VPtS2Se2 (C2/m, No. 12), +1% uniaxial strain along [001] by PBE+D3(BJ) -> net spin moment 0.20 μB/atom
Sr2CoCr2O6 (I4/mmm) by DFT (r2SCAN) -> net spin moment 0.91 μB/atom
TiRuO4 (P21/c), at 2.5 GPa by DFT-PBE -> net spin moment 0.09 μB/atom
TaTiO4 (Cmmm, No. 65) by DFT-PBEsol -> net spin moment 0.10 μB/atom